Calculated properties

## ZnRhSc2 in Fm-3m, (110) slab, 9.2 Å thin film
GGA-PBEsol results
E_surf: 1.44 J m-2

## AuK5Cl4 in C2/m, (100) slab, 12.9 Å thin film
HSE06 results
calculated bandgap energy: 2.99 eV

## ZnAg3Au12 in P4/mmm
r²SCAN results
near-Fermi-level density of states (DOS, window half-width ≈ 0.4 eV): 0.274 states/eV per atom

## Ga3In5Te8 in I4/mmm, neutral vacant In site (site 2 of 2), 32 atoms per supercell, pure elements as reference
vdW-DF2 results
remark: doubtful: it includes the strain energy of another functional's geometry
energy of formation: 0.33 eV

## CdCu2GeSSe3 in Cm
GGA-PBEsol results
average volume per atom: 21.8 Å³ per atom

## GaAuSr4 in P4/mmm, (110) slab, 10.9 Å thin film
vdW-DF-C09 results
near-Fermi-level density of states (DOS, window half-width ≈ 0.2 eV): 0.879 states/eV per atom

## CoVZr in Imma
PET-OMat-S (machine-learned potential) results
remark: doubtful: the cell and its end members may not have kept one structure
V2Co–Zr2Co mixing energy (I4/mcm endmembers as reference): -76.88 meV per atom

## Ba2Pt5Au5 in Pmmm
TM results
remark: doubtful: it includes the strain energy of another functional's geometry
E_f: -0.42 eV/atom

## Al3Zr2 in Fdd2, Sn atom occupying an Al lattice site (10-fold site), 1 of 18 replaced
LDA results
near-Fermi-level density of states (DOS, window half-width ≈ 0.4 eV): 0.548 states/eV per atom

## AgLiSO4 in I-4, (100) slab, 7.6 Å thin film
r²SCAN results
E_surf: 0.37 J m-2

## Pb2CoTeO6 in C2/m, neutral O vacancy (site 2 of 2), 30-atom cell
PBEsol+DMFT results
largest paramagnetic-state d-shell local moment at long times: 2.881 μ_B
largest instantaneous d-electron local moment: 2.908 μ_B

## AlIrMo4Nb2 in Pm, neutral antisite Ir on the Nb sublattice (site 1 of 2), 32 atoms per supercell, pure elements as reference
HSE06 results
remark: doubtful: it includes the strain energy of another functional's geometry
energy of formation: -0.23 eV

## Zn2AgBO4 in I-42m
GGA-PBEsol results
lowest zone-center optical phonon frequency (negative if imaginary): 75.55 cm^-1

## Zr4CN in I41md, (110) slab, 5.4 Å thin film
GGA-PBEsol results
near-Fermi-level density of states (DOS, window half-width ≈ 0.2 eV): 0.889 states/eV per atom

## CsRb3Pd2Se4 in Cm
GGA-PBEsol results
low-frequency dielectric constant: 10.2

## Y2CoIn2 in C2/m
PET-OMat-S (machine-learned potential) results
elastic-constant Debye temperature T_D: 221.7 K